DFT results

At the r²SCAN level, polar orthorhombic (Pca2_1) ZrO2, Mo on 12.5% of cation sites, compensating cation vacancies on 6.25% of cation sites (cell and ions relaxed to zero stress, single Zr26Mo4O64 SQS cell, single-domain state, 1 along the long axis, 3 along P measured from the fluorite phase) (remark: not checked against measurements) shows an elastic constant C44 of 61 GPa, an elastic constant C55 of 35 GPa and an elastic constant C66 of 68 GPa. At the r2SCAN+rVV10 level, polar orthorhombic (Pca21) Hf0.5Zr0.5O2 with La on 6.25% of the cation sites, Al on 6.25% of the cation sites and compensating vacancies on 3.12% of the O sites (stress-free, one quasi-random Hf14Zr14La2Al2O62 cell, single domain, axis 1 the long one and 3 along the polarization as counted from fluorite) (remark: not checked against measurements; the polar phase is strongly distorted) shows an elastic constant C44 of 58 GPa, an elastic constant C55 of 50 GPa and an elastic constant C66 of 72 GPa. According to LDA, vacancy-compensated Sc-doped Pca2₁ Hf0.5Zr0.5O2, Sc on 6.25% of cation sites and vacancies on 1.56% of O sites ((001) film with εxx = εyy = -3% in the film plane, one quasirandom Hf15Zr15Sc2O63 supercell, monodomain, index 1 for the long axis, index 3 for the polarization direction relative to fluorite) (remark: not checked against measurements) has an elastic constant C44 of 84 GPa, an elastic constant C55 of 101 GPa and an elastic constant C66 of 144 GPa. According to r2SCAN+rVV10, polar orthorhombic ZrO2 whose cation sites are 3.12% Al and 3.12% Gd, with 1.56% of the O sites vacant to compensate (cell and ions relaxed to zero stress, single Zr30AlGdO63 SQS cell, single-domain state, 1 along the long axis, 3 along P measured from the fluorite phase) (remark: not checked against measurements) has an elastic constant C44 of 78 GPa, an elastic constant C55 of 72 GPa and an elastic constant C66 of 108 GPa.